Calculated properties

DFT (r2SCAN) predicts that Sc4Zr2Al2SiC in I4/mmm (uniaxial strain ∥ [100]: -3.6%) has a volume of 20.7 Å³ per atom. DFT-PBEsol predicts that Cd4GeSiO8 in P2/m (+1.6% biaxial strain in the (010) plane) has a mean electron mass of 0.16 electron masses. rVV10 predicts that C4Cl6 in C2/m (at 6 GPa) has a volume of 17.1 Å³ per atom. HSE12 gives TaS2 in Fmm2 (on the lattice of TaSe2) a density of states within about 0.2 eV of the Fermi level of 0.644 states/eV per atom and a mean Fermi velocity of 3.161 10⁵ m/s. vdW-DF-C09 gives Pt2PdMn3 in P3m1 (spin polarization neglected) (remark: doubtful: it includes the strain energy of another functional's geometry) an energy relative to the ferromagnetic start of 13.27 meV per Mn atom. r2SCAN+rVV10 predicts that ordered Ge0.75Si0.25C in P-6m2 (+2% strain along the [11-20] axis, no transverse cell relaxation) has a mean electron mass of 0.37 electron masses. PBEsol+D3(BJ) predicts that Al4GaNP4 in Imm2 (uniaxial strain ∥ [001]: +1%) has a calculated band gap of 0.50 eV. PET-OMAD-S (machine-learned potential) predicts that CsKNa2Hg4P4 in I4mm has a volume of 26.2 Å³ per atom. N12 gives ordered HgS0.25Se0.5Te0.25 in R3m a volume of 30.0 Å³ per atom. PBEsol+DMFT gives Ru5CoAl4 in P4/mmm a largest lasting moment of a d shell in the paramagnet of 0.951 μB, a largest instantaneous moment of a d shell of 1.710 μB and a mass enhancement of the quasiparticles of 1.629. OFR2 predicts that Ta2NbIr3Ga3 in Ama2 (remark: doubtful: it includes the strain energy of another functional's geometry) has an energy relative to the Amm2 order with 0% unlike pairs of -0.078 meV/atom. HISS gives Ni3AgSn2Sb in Cm ((100) biaxial strain, ε = +3%) a calculated band gap of 0.00 eV.